First-principles data

| compound | space group | case | method | volume [Å³ per atom] |
|---|---|---|---|---|
| ordered Ta0.75Nb0.25AsP | No. 1 | - | GGA-PBEsol | 16.7 |
| Heusler Co2MnSb | Fm-3m | at 1.5 GPa | LDA | 12.4 |
| ordered Mg0.5Cd0.5SiAs2 | No. 82 | - | PET-OMAD-S (machine-learned potential) | 23.5 |
| LiTiRhSi | No. 216 | - | AM05 | 12.9 |
| ordered KLi2P0.5Sb0.5 | No. 25 | - | HSE | 24.6 |
| LiCuGa2S4 | I-42m | - | HSE | 19.3 |
| Sn6S5Se | No. 164 | - | LDA | 23.5 |
| ordered Mg0.5Hg0.5Te | No. 115 | -0.5% biaxial strain in the (001) plane | B3LYP+SOC | 35.9 |